DFT results

PBEsol on HSE06 geometries predicts that an oxygen-for-arsenic substitution neighboring a sulfur-for-arsenic substitution in GaAs (charge +1, spin 1/2, about Cs symmetry, nucleus: As with 4 Ga at 2.45 to 2.46 Å, 6.23 Å from the atom with the most spin, mean of 2 alike) (remark: this charge is never the stable one; rough, as it's sensitive to the k-mesh) has a quadrupole coupling eQVzz/h of ⁷⁵As of -8.74 MHz.